We ran r²SCAN on HSE06 geometries on the B_N-Mg_B complex in h-BN (at the measured lattice, charge 0, spin 1/2, about C1 symmetry, nucleus: N with 3 B at 1.42 to 1.47 Å, 2.72 Å from the atom with the most spin) (remark: in a test radical the isotropic part was over 25% off the all-electron value) and found that its a_iso(¹⁴N) is 2.01 MHz and its ¹⁴N anisotropic hyperfine constant b (A∥ = a + 2b) is 1.82 MHz.

We ran HSE06 on the Li_Al-Ti_Al complex in wurtzite AlN in P63mc (charge -2, spin 1/2, about Cs symmetry, nucleus: N with 2 Al at 1.82 Å, 1 Ti at 1.86 Å and 1 Li at 2.08 Å, 1.86 Å from the atom with the most spin) and found that its a_iso(¹⁴N) is -4.17 MHz, its ¹⁴N anisotropic hyperfine constant b (A∥ = a + 2b) is -0.56 MHz, its ¹⁴N NQCC is -0.90 MHz, its EFG asymmetry (V_xx − V_yy)/V_zz is 0.19, its spin-up minus spin-down electron count in the atom's Voronoi cell is -0.018 electrons and its PAW-sphere s spin population of the atom is -0.002 electrons.

We ran r²SCAN on HSE06 geometries on the Be_Ga-Vac_N complex in wurtzite GaN (charge +1, spin 1/2, about C3v symmetry, nucleus: N with 4 Ga at 1.91 to 1.97 Å, 1.91 Å from the atom with the most spin, mean of 3 alike) (remark: this charge is never the stable one; in a test radical the isotropic part was over 25% off the all-electron value) and found that its a_iso(¹⁴N) is 8.37 MHz and its ¹⁴N anisotropic hyperfine constant b (A∥ = a + 2b) is 2.14 MHz.

We ran r²SCAN on HSE06 geometries on the point defect Pb_Si in beta-Si3N4 (charge -1, spin 1/2, about Cs symmetry, nucleus: N with 2 Si at 1.65 to 1.66 Å and 1 Pb at 2.15 Å, 2.15 Å from the atom with the most spin, mean of 2 alike) (remark: this charge is never the stable one; in a test radical the isotropic part was over 25% off the all-electron value) and found that its a_iso(¹⁴N) is 66.4 MHz and its ¹⁴N anisotropic hyperfine constant b (A∥ = a + 2b) is 9.46 MHz.

When the N_C-Si_C complex in 4H-SiC (4H polytype, charge 0, spin 1/2, on the hexagonal site of C and the quasi-cubic site of C, about Cs symmetry, nucleus: N with 4 Si at 1.88 to 1.91 Å, part of the defect, 1.91 Å from the atom with the most spin) is calculated with HSE06 (remark: this charge is never the stable one), the a_iso(¹⁴N) is 87.1 MHz, the ¹⁴N anisotropic hyperfine constant b (A∥ = a + 2b) is 0.82 MHz, the ¹⁴N NQCC is -0.88 MHz, the EFG asymmetry (V_xx − V_yy)/V_zz is 0.78, the spin-up minus spin-down electron count in the atom's Voronoi cell is 0.060 electrons and the PAW-sphere s spin population of the atom is 0.026 electrons.